- HfTi3Mo2Pt2 [I4mm, #107]: PET-OMat-S (machine-learned potential) lowest optical-branch frequency at the BZ center (negative for an imaginary mode) 65.91 cm-1
- BaSi2 [P4332, #212], -2% (111) biaxial strain: MACE-MPA-0 (machine-learned potential) lowest optical-branch frequency at the BZ center (negative for an imaginary mode) 68.03 cm-1